Calculated properties

1. HfN (space group F-43m), at 5 GPa: GGA-PBE (remark: doubtful: it includes the strain energy of another functional's geometry) ΔH relative to P63/mmc 317.2 meV per atom
2. copper monoxide (space group P6₃mc, No. 186), at p = 2.5 GPa: r²SCAN (remark: doubtful: it includes the strain energy of another functional's geometry) ΔH relative to P63/mmc -126.3 meV per atom